Simulation summary

According to HSE06 + transition-state theory with r2SCAN prefactors, low-density amorphous InGaZnO4 (mass density 5.24 g/cm³) containing an H_i defect (168-atom supercell, sample 3) (remark: a learned potential made the glass; the activation energy is too high, to judge by measurements) has a log10 defect diffusivity (cm²/s), 100 °C, E_F at conduction band minimum, trapping at q = -1 of -18.3, a log10 defect diffusivity (cm²/s), 200 °C, E_F at conduction band minimum, trapping at q = -1 of -15.0, a log10 defect diffusivity (cm²/s), 300 °C, E_F at conduction band minimum, trapping at q = -1 of -12.8 and a log10 defect diffusivity (cm²/s), 400 °C, E_F at conduction band minimum, trapping at q = -1 of -11.3.